{"formula": "GaInO4Zn", "sg": "P2/m, #10", "case": "Ga-site Hg, Ga and Zn ordered in rows, charge 0, spin 1/2, about Cs symmetry, nucleus: O with 1 Ga at 1.85 Å, 2 Zn at 1.95 to 2.18 Å and 1 Hg at 2.21 Å, 2.88 Å from the atom with the most spin, mean of 2 alike", "xc": "PBEsol on HSE06 geometries", "isotropic ¹⁷O hyperfine coupling a [MHz]": -11.2, "axial ¹⁷O hyperfine coupling b (A∥ = a + 2b) [MHz]": -16.0, "quadrupole coupling eQVzz/h of ¹⁷O [MHz]": 3.61, "net spin on the atom (in its Voronoi cell) [electrons]": 0.098}
{"formula": "monoclinic O2Zr", "sg": "P21/c, #14", "case": "Zr-site Si, charge +1, spin 1/2, about C1 symmetry, nucleus: O with 3 Zr at 2.08 to 2.17 Å, 2.71 Å from the atom with the most spin", "xc": "r2SCAN on HSE06 geometries", "remark": "in a test radical the isotropic part was over 25% off the all-electron value", "isotropic ¹⁷O hyperfine coupling a [MHz]": -7.22, "axial ¹⁷O hyperfine coupling b (A∥ = a + 2b) [MHz]": -6.06}
{"formula": "α-quartz O2Si", "sg": "P3221, #154", "case": "O-site Se, charge +1, spin 1/2, about C1 symmetry, nucleus: O with 2 Si at 1.62 Å, 2.88 Å from the atom with the most spin", "xc": "PBEsol on HSE06 geometries", "isotropic ¹⁷O hyperfine coupling a [MHz]": -11.0, "axial ¹⁷O hyperfine coupling b (A∥ = a + 2b) [MHz]": -5.36, "quadrupole coupling eQVzz/h of ¹⁷O [MHz]": -5.00, "net spin on the atom (in its Voronoi cell) [electrons]": 0.036}
{"formula": "monoclinic HfO2", "sg": "P21/c", "case": "Cu on Hf's site, charge -1, spin 1, about C1 symmetry, nucleus: O with 3 Hf at 2.13 to 2.22 Å and 1 Cu at 2.15 Å, 2.15 Å from the atom with the most spin", "xc": "r2SCAN on HSE06 geometries", "remark": "the ground state is unsure; in a test radical the isotropic part was over 25% off the all-electron value", "isotropic ¹⁷O hyperfine coupling a [MHz]": -19.6, "axial ¹⁷O hyperfine coupling b (A∥ = a + 2b) [MHz]": -9.26}
{"formula": "theta-Al2O3", "case": "O vacancy, charge -1, spin 1/2, on the O site with 3 Al at a mean 1.79 Å, about Cs symmetry, nucleus: O with 4 Al at 1.88 to 1.98 Å, 4.4 Å from the atom with the most spin, mean of 2 alike", "xc": "PBEsol on HSE06 geometries", "isotropic ¹⁷O hyperfine coupling a [MHz]": -18.8, "axial ¹⁷O hyperfine coupling b (A∥ = a + 2b) [MHz]": -3.22, "quadrupole coupling eQVzz/h of ¹⁷O [MHz]": -0.53, "net spin on the atom (in its Voronoi cell) [electrons]": 0.026}
{"formula": "zincite (OZn)", "case": "Zn-site Au, charge 0, spin 1/2, about Cs symmetry, nucleus: O with 4 Zn at 1.98 to 2.00 Å, 3.02 Å from the atom with the most spin", "xc": "r2SCAN on HSE06 geometries", "remark": "in a test radical the isotropic part was over 25% off the all-electron value", "isotropic ¹⁷O hyperfine coupling a [MHz]": -24.8, "axial ¹⁷O hyperfine coupling b (A∥ = a + 2b) [MHz]": -5.61}